Computed values

When an O atom (bonded to 1 Ga and 2 Zn; 3.39 Å from the defect) at interstitial H (charge +1; as a hydroxyl; nearest metals Zn at 2.3 Å, Zn at 2.3 Å, Zn at 2.6 Å, Zn at 2.6 Å and In at 2.8 Å) in InGaZnO₄ in the amorphous state is calculated with HSE06 on r2SCAN geometries (remark: such values missed their lab check; a learned potential made the glass), the quadrupole coupling C_Q of ¹⁷O is 4.50 MHz.